{"formula": "dilute solid solution of antimony in copper at 355 °C", "xc": "PBEsol energies in the five-frequency model", "activation energy of the solute's diffusion [eV]": 1.73}